[r²SCAN] Sc4Ni2CuZn in R-3m: ε″ (interband, 0.5 eV) = 92, ε″ (interband, 0.75 eV) = 23, ε″ (interband, 1 eV) = 10, ε″ (interband, 1.25 eV) = 5.3, ε″ (interband, 1.5 eV) = 4.8, ε″ (interband, 2 eV) = 6.9
[r²SCAN] cubic Sc3ZrN3 (scandium zirconium nitride) in I-43m, cubic: ε″ (interband, 3 eV) = 5.1, ε″ (interband, 5 eV) = 4.8